Simulation summary

According to DFT-r2SCAN, Nd6TcO12 (R-3) (remark: not an altermagnet) has a current spin polarization along the optimal direction of 0.00 %, a maximum altermagnetic splitting ΔE_max of 0.00 eV and an average altermagnetic (AM) splitting of opposite-spin bands of 0.000 eV. At the DFT-r2SCAN level, monoclinic Mn₃MoSm₂Ge₄ (Pm, No. 6) shows a ΔEf of -0.4 eV atom⁻¹.